Computed values

LaKTe$_{2}$ [R$\bar{3}$m], uniaxially strained by -3% along [1$\bar{1}$00]
functional: r²SCAN+rVV10
energy relative to the unstrained structure: 4.570 meV per atom
applied uniaxial stress (σ > 0 for tension): -1.222 GPa

AgLaO$_{2}$ [R$\bar{3}$m], under uniaxial strain of +2% in the [0001] direction, other dimensions fixed
functional: DFT (LDA)
energy relative to the unstrained structure: 4.746 meV per atom
applied uniaxial stress (σ > 0 for tension): 4.007 GPa

Zn$_{2}$CdPtSc$_{2}$ [Amm2], [100], [010] shear strain component = +1.2%
functional: PET-OMAD-S (machine-learned potential)
energy relative to the unstrained structure: 0.369 meV per atom
shear stress σ$_{s}$: 0.574 GPa

Mo$_{2}$WSi$_{6}$ [C222], biaxially strained by +3% in the (010) plane, cell otherwise fixed
functional: DFT (r2SCAN)
energy relative to the unstrained structure: 39.49 meV per atom
average in-plane normal stress (+ tensile, − compressive): 14.90 GPa

CdI2-type HfSe$_{2}$, biaxial ε$_{∥}$ = +1.5%, (0001) plane
functional: optB88-vdW
energy relative to the unstrained structure: 4.649 meV per atom
average in-plane normal stress (+ tensile, − compressive): 1.931 GPa

MgSrF$_{4}$ [Cmc2$_{1}$], biaxial ε$_{∥}$ = -2%, (001) plane
functional: CHGNet 0.3.0 (machine-learned potential)
energy relative to the unstrained structure: 3.169 meV per atom
average in-plane normal stress (+ tensile, − compressive): -1.883 GPa

Ru$_{2}$NbTa [P4/mmm], biaxially strained by +1.6% in the (001) plane, cell otherwise fixed
functional: optB88-vdW
remark: doubtful
energy relative to the unstrained structure: 13.22 meV per atom

Mo$_{2}$W$_{3}$Ta [Cm], under uniaxial strain of -3% in the [010] direction, other dimensions fixed
functional: EAM (force field)
energy relative to the unstrained structure: 21.09 meV per atom
applied uniaxial stress (σ > 0 for tension): -14.30 GPa

GaIn$_{4}$As$_{5}$ [Imm2], [010], [100] shear strain component = +0.75%
functional: DFT (PBEsol)
energy relative to the unstrained structure: 0.071 meV per atom
shear stress σ$_{s}$: 0.138 GPa

PtSnS$_{4}$, free-standing 2D crystal, +3% uniaxial strain along the shortest lattice vector
functional: DFT (r2SCAN)
energy relative to the unstrained structure: 8.976 meV per atom
uniaxial membrane stress (negative in compression): 2.577 N/m

Lu2GaScO6 [P-6m2], +4.5% shear strain between [11-20] and [1-100]
functional: PET-OMAD-S (machine-learned potential)
energy relative to the unstrained structure: 3.001 meV per atom
shear stress σ$_{s}$: 1.794 GPa

awaruite (Ni$_{3}$Fe), under uniaxial strain of +1.5% in the [111] direction, other dimensions fixed
functional: MACE-MPA-0 (machine-learned potential)
energy relative to the unstrained structure: 2.909 meV per atom
applied uniaxial stress (σ > 0 for tension): 5.466 GPa

NiPt$_{2}$Fe [Pmmm], uniaxially strained by +1.2% along [001]
functional: MACE-MPA-0 (machine-learned potential)
energy relative to the unstrained structure: 1.430 meV per atom
applied uniaxial stress (σ > 0 for tension): 2.705 GPa

GaInO$_{3}$ [R32], biaxial ε$_{∥}$ = +2%, (0001) plane
functional: PET-MAD-S 1.6 (machine-learned potential)
energy relative to the unstrained structure: 10.90 meV per atom
average in-plane normal stress (+ tensile, − compressive): 7.678 GPa

Sb$_{4}$Se$_{5}$S, free-standing 2D crystal, ΔL/L$_{0}$ = +1.6% along the in-plane direction orthogonal to a shortest lattice vector, other dimensions clamped
functional: PET-OMat-S (machine-learned potential)
energy relative to the unstrained structure: 0.344 meV per atom
uniaxial membrane stress (negative in compression): 0.199 N/m

Sn$_{2}$Ag$_{2}$Li$_{2}$Sb$_{3}$As [Fmm2], biaxial ε$_{∥}$ = -1.6%, (100) plane
functional: DFT (PBE)
energy relative to the unstrained structure: 2.944 meV per atom
average in-plane normal stress (+ tensile, − compressive): -1.105 GPa

InGaAlP3 [P3m1], +4.5% shear strain between [0001] and [11-20]
functional: DFT (PBE)
energy relative to the unstrained structure: 5.155 meV per atom
shear stress σ$_{s}$: 1.621 GPa

Ga$_{3}$InAs$_{4}$ [P$\bar{4}$3m], biaxial ε$_{∥}$ = -1.2%, (001) plane
functional: HSE06+D3(BJ)-ATM
remark: doubtful: it includes the strain energy of another functional's geometry
energy relative to the unstrained structure: -0.911 meV per atom

Sn2Ge2SSe3 [R-3m], +2.4% biaxial strain in the (0001) plane, other dimensions held
functional: DFT (PBE)
energy relative to the unstrained structure: 10.34 meV per atom
average in-plane normal stress (+ tensile, − compressive): 2.661 GPa

Nb$_{2}$Ta$_{2}$As$_{4}$SbP$_{3}$ [Cm], biaxial ε$_{∥}$ = -0.5%, (010) plane
functional: DFT (PBEsol)
energy relative to the unstrained structure: 1.025 meV per atom
average in-plane normal stress (+ tensile, − compressive): -1.764 GPa

Au$_{7}$Pd [Cmmm], uniaxially strained by -1% along [100]
functional: PET-OMAD-S (machine-learned potential)
energy relative to the unstrained structure: 0.415 meV per atom
applied uniaxial stress (σ > 0 for tension): -0.838 GPa

C, sheet, +3% biaxial strain in its plane
functional: GFN1-xTB (tight binding)
energy relative to the unstrained structure: 64.95 meV per atom
mean in-plane 2D stress (positive = tensile): 12.35 N/m

SnSi$_{11}$ [R3], biaxial ε$_{∥}$ = +3%, (0001) plane
functional: DFT (LDA)
energy relative to the unstrained structure: 23.61 meV per atom
average in-plane normal stress (+ tensile, − compressive): 5.816 GPa

MoW$_{3}$ [P2/m], uniaxially strained by +1.5% along [100]
functional: EAM (force field)
energy relative to the unstrained structure: 4.006 meV per atom
applied uniaxial stress (σ > 0 for tension): 5.299 GPa